DFT results

Ba2IrPdIn4 in Amm2 was studied in r2SCAN+D3(BJ)-ATM (remark: doubtful: it includes the strain energy of another functional's geometry), where its E_f equals -0.59 eV/atom.
Within r2SCAN+D3(BJ)-ATM, a (110) slab of strontium calcium oxide (SrCaO2) in #123 (12.4 Å film) is found to have a calculated lowest direct band-gap energy E_dir of 3.005 eV.